DFT results

Compound; Theory; Remark; Upper-limit log10 k (k in s⁻¹) at 300 °C with 100 Pa of N2 as bath gas
gas-phase reaction Al(N(CH3)2)I2 → Al(N(CH3)2)I + I; a collision-limit estimate on ωB97M-V//PBE0-D3(BJ) with Lindemann falloff; not checked against measurements; -13.8